Computed values

Compound & Space group & Method & Shear modulus [GPa] & Young's modulus [GPa] \\
\hline
BiSbTe₂S & R3m, no. 160 & r²SCAN+rVV10 & 19 & 48 \\
BaGa2SiSe6 & P1 & r²SCAN+rVV10 & 17 & 45 \\